compound & space group & case & theory & remark & result \\
\hline
bare W(110) & - & Cl atom (bonded to Si) of intact adsorbed SiCl4, coverage 0.88 per nm² & r²SCAN ΔSCF on r²SCAN+rVV10 geometries & not checked against measurements; at best metastable, as a reacted form is lower; a charge-transfer final state, so the main line may lie higher & core-level Cl 2p3/2 binding-energy shift (relative to Cl bonded to Si in gaseous SiCl4, after adding the adsorbate-free surface's work function) -1.03 eV; final-state (screening) part of the Cl 2p3/2 shift (relative to Cl bonded to Si in gaseous SiCl4, after adding the adsorbate-free surface's work function) -2.31 eV \\
CH3OH* → CH3O* + H* on Rh(211) precovered with 9.4 CO/nm² & - & supercell area of 1.07 nm² & optB88-vdW//rev-vdW-DF2 & the same calculation in rev-vdW-DF2 missed its lab check on clean surfaces' barriers; the layer rearranges into a higher form than its reference, and a lower one may exist & activation barrier from the adsorbed reactant 0.94 eV; reverse activation barrier from the separately adsorbed products 0.56 eV; energy of the transition state less that on the clean surface, both relative to the gas 0.48 eV \\
gaseous TaH & - & name: tantalum monohydride & G0W0@ωB97X-D3(BJ)//ωB97X-D3(BJ) & not checked against measurements; a ground state's spin is unsure & binding energy of occupied level 1 (counted from the highest, with levels of like energy grouped) 6.8 eV; binding energy of occupied level 2 (counted from the highest, with levels of like energy grouped) 7.8 eV; binding energy of occupied level 3 (counted from the highest, with levels of like energy grouped) 7.8 eV; binding energy of occupied level 4 (counted from the highest, with levels of like energy grouped) 11.3 eV; binding energy of occupied level 5 (counted from the highest, with levels of like energy grouped) 11.5 eV \\
h-BN-like bulk AlN (layers kept flat) with 2.08% cation-site Ti and 2.08% anion-site C substitution & - & fully relaxed, single Al47TiCN47 SQS & HSE06 on r²SCAN+rVV10 geometries & not checked against measurements & energy relative to the wurtzite phase 204.4 meV per formula unit \\
amorphous Ga-Zn oxide (Ga:Zn = 1:1) & - & O atom (bonded to 2 Ga and 1 Zn; 3.32 Å from the defect) at an O vacancy holding two H (charge 0; as two H on metals; the missing O was bonded to 1 Ga and 2 Zn; nearest metals Ga at 1.8 Å, Zn at 2.0 Å, Zn at 2.1 Å, Zn at 2.8 Å and Zn at 3.7 Å) & HSE06 on r²SCAN geometries & such values missed their lab check; a learned potential made the glass & quadrupole coupling C_Q of ¹⁷O -4.62 MHz \\
Aurivillius-phase SrBi2Ta2O9 & Cmc21 & interstitial N & r²SCAN with HSE06 band edges & a lower state may be missing; an unsure finite-size correction; the host's gap is unsure & transition level above valence band (+5/+3) 1.49 eV; transition level below conduction band (+5/+3) 2.28 eV \\
clean monoclinic ZrO2(-111) slab & - & F atom (bonded to C, and to Zr of the surface; F-C 1.49 Å, F-surface Zr 2.51 Å) of intact adsorbed hexafluorobutadiene, coverage 0.75 × 10¹⁴ cm⁻² & PBEsol ΔSCF on r²SCAN+rVV10 geometries & not checked against measurements; at best metastable, as a reacted form is lower & core-level F 1s binding-energy shift (relative to F bonded to C in gaseous C4F6, 1.35 Å from its heavy neighbour) -3.01 eV \\
ruthenium interstitial in amorphous Y2O3 & - & q = +1, ensemble mean over amorphous models, lowest-energy site in each & r2SCAN & a learned potential made the glass & Bader charge of Ru 0.51 e; net spin moment 1 μB \\